According to r²SCAN, Al2O3: the α-Al2O3(0001) surface with 2 F, 2 O and 2 H added, structure 7d326b has an energy relative to the starting structure of -1.33 eV.
At the Golden-rule ionisation rates on PBE orbitals with energies corrected to HSE06 level, SiC (3C polytype, 10 µm layer, dopant conc. 7E+15 cm⁻³) shows an Eth,h of 3.60 eV.
According to DD-RSH-CAM with spin-orbit coupling, MgAl2Se4 [R-3m] has a calculated band gap Eg of 2.51 eV.
At the r2SCAN+rVV10 level, cubic Pd3ThTe4 [#223] shows an E_form of -0.65 eV atom⁻¹.
According to r²SCAN, tetragonal MnNiZn [#107] has a calculated density of 7.81 g/cm^3, a formation energy with respect to competing phases of 19 meV atom⁻¹, a crystal binding energy relative to isolated atoms of 3.33 eV atom⁻¹ and a Fermi-level density of states of 0.46 per eV per atom.
At the r²SCAN level, Ba2PtAu [Fm-3m] shows a calculated density of 9.35 g/cm^3, a formation energy with respect to competing phases of 43 meV atom⁻¹, a crystal binding energy relative to isolated atoms of 4.09 eV atom⁻¹ and a Fermi-level density of states of 0.47 per eV per atom.
According to the learned potential PET-MAD (on structures that it relaxed and DFT didn't), cubic spinel zinc germanate (ion: Zn, by: vacancy) has a Zn vacancy migration barrier from a machine-learned potential of 0.34 eV and a Zn vacancy migration barrier for 3D diffusion (machine-learning potential) of 0.34 eV.
At the r²SCAN level, MoS2: monolayer MoS2 with 3 O and 1 Si added, structure c17a28 shows an energy relative to the starting structure of -0.51 eV.
At the r²SCAN level, orthorhombic ZnBe2S3 [#44] shows a calculated density of 3.11 g/cm^3, a formation energy with respect to competing phases of 17 meV atom⁻¹ and a crystal binding energy relative to isolated atoms of 4.11 eV atom⁻¹.
At the r²SCAN level, tetragonal Nb5Ge2B [#140] shows a calculated density of 8.29 g/cm^3, a formation energy with respect to competing phases of 71 meV atom⁻¹, a crystal binding energy relative to isolated atoms of 6.31 eV atom⁻¹ and a Fermi-level density of states of 0.46 per eV per atom.
At the r2SCAN+rVV10 level, the (001) surface plane of orthorhombic ZrVP [#62] shows an E_surf of 2.65 J m⁻².
At the RPBE level, the (021) surface plane of orthorhombic NdRhIr2B2 [#65] shows a RPBE adsorption energy of N of -1.02 eV, a RPBE adsorption energy of O of -1.87 eV and a RPBE adsorption energy difference E_ads(N) − E_ads(O) of 0.86 eV.
According to RPBE, the (001) surface plane of tetragonal NdRhIn5 [#123] has a RPBE adsorption energy of H of 0.04 eV, a ΔE_CH3* (RPBE) of 0.97 eV and a ΔE_H* − ΔE_CH3* from RPBE of -0.93 eV.
At the GGA-PBE level, a surface of H3CO–Si(O)(O)–Si–NH2 dimers at a strain of +0.5% shows a steric and strain contribution to the energy of 0.70 eV per dimer and an electron removal energy of 3.80 eV.
According to rev-vdW-DF2, the (001) surface plane of orthorhombic hafnium nitride iodide [#59] has a VBM depth below vacuum of 5.87 eV.
At the r²SCAN level, orthorhombic AcAlGe [#74] shows a calculated density of 6.81 g/cm^3, a formation energy with respect to competing phases of 62 meV atom⁻¹, a crystal binding energy relative to isolated atoms of 4.32 eV atom⁻¹ and a Fermi-level density of states of 0.27 per eV per atom.
At the GGA-PBE level, the (11-20) surface of NiAs-type PtSb [P63/mmc] shows an E_surf of 0.61 J m⁻².
At the r²SCAN level, monoclinic La3Mg2Sb3O14 [#8] shows an E_form of -2.68 eV atom⁻¹.
According to VASP (PBE-D3), PH3 on Zn in MgO(001) at −3% strain has a binding energy E_bind of 0.184 eV.
At the r²SCAN level, tetragonal LiSiBO4 [#82] shows an incompressibility of 102 GPa.
At the r2SCAN+rVV10 level, SrBr2 [Pnma] shows an energy of the self-trapped hole level above the valence band maximum of 2.22 eV, a self-trapped hole (STH) binding energy of 0.67 eV and an activation energy for hole hopping of 0.36 eV.
At the r²SCAN level, Pb2CdTeO6 [P21/c] shows an E_form of -1.26 eV atom⁻¹.
According to r2SCAN+rVV10, rhombohedral rubidium lead tribromide [#148] has a calculated density of 4.40 g/cm^3, a formation energy with respect to competing phases of 51 meV atom⁻¹ and a crystal binding energy relative to isolated atoms of 3.07 eV atom⁻¹.
At the r²SCAN level, monoclinic Bi2MgS4 [#12] shows a calculated direct band gap of 2.15 eV.
At the PBE bands matched to HSE06, with golden-rule ionisation and PBE phonon scattering in an energy-diffusion equation level, an AlGaAs2 region 0.5 µm thick with a doping level of 1 × 10¹⁵ cm⁻³ shows a field for a hole ionization rate of 10⁴ cm⁻¹ of 0.412 MV/cm.
At the r²SCAN level, rhombohedral Rb2Pt3Tl5 [#166] shows a V/N of 29.2 Å³/atom.
According to r²SCAN, orthorhombic GaTeCl [#58] has an E_form of -0.86 eV atom⁻¹.
At the HSE06 level, orthorhombic TlCdAsS3 [#31] shows a calculated direct band gap of 2.40 eV.
According to DD-r2SCANH with spin-orbit coupling, trigonal MgZrTeO6 [#150] has an excess of the smallest direct bandgap over the fundamental bandgap at the DD-r2SCANH level of 0.10 eV.
At the r²SCAN level, cubic LaAcAl2O6 [#225] shows an E_form of -3.60 eV atom⁻¹.
According to r2SCAN+rVV10, SrCrO4 [I41/amd] has a calculated density of 3.71 g/cm^3, a formation energy with respect to competing phases of 18 meV atom⁻¹ and a crystal binding energy relative to isolated atoms of 5.42 eV atom⁻¹. As measured, SrCrO4 (P21/c) has a density of 3.9 g/cm³.
According to VASP (PBEsol with hybrid band edges), 4H-SiC, doped with 10^20.6 cm⁻³ Ga, grown at 2200 °C with anion share 0.8 has a base-10 logarithm of the hole concentration per cm³ of 16.27 and a dopant chemical potential relative to saturation of 0.968 eV.